crystal & symmetry & theory & result \\
\hline
zirconium cobalt silicide (Zr₂Co₂Si) & C2/c, monoclinic & r²SCAN & states at the Fermi level 0.91 per eV per atom \\
magnesium cobalt aluminum oxide (Mg₃₀CoAlO₃₂) & P4/mmm, tetragonal & r²SCAN+U & electrons per atom (filled shells, Co 3d) 7.9; band centre from the valence band top (filled shells, Co 3d) -0.86 eV; electrons per atom (filled shells, Al 3p) 0.7; band centre from the valence band top (filled shells, Al 3p) -6.99 eV; electrons per atom (filled shells, O 2p) 5.5; band centre from the valence band top (filled shells, O 2p) -5.17 eV \\
chromium zirconium titanium oxide (CrZrTiO₆) & P4₂nm, tetragonal & r²SCAN+U shifted to the HSE06 gap & refractive index at long wavelengths 2.53; electronic permittivity 6.41; refractive index at 589 nm 3.09; birefringence at long wavelengths 0.067; birefringence at 589 nm 0.329; onset of direct absorption at 1 per μm 1.75 eV \\
tetragonal perovskite TiSnO₃ & - & r²SCAN shifted to the HSE06 gap & refractive index at long wavelengths 2.37; electronic permittivity 5.64; refractive index at 589 nm 2.49; birefringence at long wavelengths 0.095; birefringence at 589 nm 0.099; onset of direct absorption at 1 per μm 3.36 eV \\